1. cassiterite (stannic oxide), (100)-oriented surface, 9.7-Å-thick slab: DFT-PBEsol electron affinity 6.6 eV; vs expt.: SnO2 (P42/mnm): electron affinity = 4.8 eV
2. Cr₄S₃OBr₄, nanosheet: DFT (LDA) (remark: doubtful) electron affinity 5.2 eV
3. orthorhombic LiSi₂N₃ (space group Cmc2₁, orthorhombic): PET-OMAD-S (machine-learned potential) volume 10 Å³ per atom
4. rhombohedral InGaPSb (space group R3m, rhombohedral), (112̄0)-oriented surface, 8.5-Å-thick slab: DFT-PBE (remark: doubtful: it includes the strain energy of another functional's geometry) surface energy 0.5 J/m²
5. 4H-elemental silver (space group P6₃/mmc, hexagonal), (0001)-oriented surface, 7.0-Å-thick slab: revPBE (remark: doubtful: it includes the strain energy of another functional's geometry) surface energy 0.6 J/m²; vs expt.: Ag (Fm-3m): mean surface energy = 1.13 J/m² (solid-vapor interface)
6. orthorhombic Ti₂SnZrBa₄O₁₂ (space group Pmm2, orthorhombic): DFT-PBEsol mean distance from Zr to its 6 nearest neighbours 2.074 Å
7. monoclinic ZrHfAl₄C₅ (space group Cm, monoclinic), substitutional Hg impurity at the Al site (site 1 of 4), 1/12 substitution: AM05 (remark: doubtful: it includes the strain energy of another functional's geometry) substitution energy 5.2 eV
8. orthorhombic MgLi₂ (space group Cmcm, orthorhombic), (100)-oriented surface, 4.9-Å-thick slab: PBE+D3(BJ) (remark: doubtful: it includes the strain energy of another functional's geometry) surface energy 0.7 J/m²
9. hexagonal PtBaSb (space group P6̄m2, hexagonal), substitutional Cu impurity at the Pt site, 1/8 substitution: DFT-PBE (remark: doubtful) density of states within about 0.4 eV of the Fermi level 0.504 states/eV per atom
10. trigonal ScGe₂SbTe₅ (space group P3m1, trigonal), neutral vacant Sb site, 36-atom supercell, referenced to the pure elements: PBE+rVV10L (remark: doubtful: it includes the strain energy of another functional's geometry) formation energy 1.5 eV
11. orthorhombic PtHfSi₂ (space group Pmc2₁, orthorhombic): MACE-MPA-0 (machine-learned potential) (remark: doubtful: it relaxed to a cell whose proportions differ from the given one's by over 8%; without LO-TO splitting) highest zone-center phonon 303 cm⁻¹
12. triclinic CdPb₅Te₆ (space group P1̄, triclinic): DFT-HSE06 (remark: doubtful) calculated widest gap near the Fermi level 1.168 eV, calculated gap between filled and empty levels 1.168 eV
13. AlN (aluminium nitride), neutral N interstitial, in-plane strain: -0.5% biaxial, plane: (0001), cell size: 36 atoms, μ_N at the N-rich limit: WC (remark: doubtful: it includes the strain energy of another functional's geometry) formation energy 4.9 eV
14. CuInTe2 (space group I-42d), (110) surface, 8.7 Å film: optB86b-vdW (remark: doubtful: it includes the strain energy of another functional's geometry) surface energy 0.4 J/m²
15. ScTaB2 (space group Pmn21), (110) surface, 8.4 Å film: DFT-PBEsol calculated band gap 0.0 eV
16. ThSiO4 (space group I41/amd), (110) surface, 12.6 Å film: DFT-HSE06 electron affinity 2.2 eV